formula, space group, system, method, remark, a_iso(¹⁷O) [MHz], A_dip(¹⁷O) (A∥ = A_iso + 2A_dip) [MHz], ¹⁷O NQCC [MHz], spin-up minus spin-down electron count in the atom's Voronoi cell [electrons]
monoclinic ZrO2, P21/c, "Ge on Zr's site next to Nb on Zr's site, charge 0, spin 1/2, about C1 symmetry, nucleus: O with 3 Zr at 2.09 to 2.17 Å, 2.54 Å from the atom with the most spin", DD-PBE0 on HSE06 geometries, this charge is never the stable one, -36.1, -5.49, -1.20, 0.046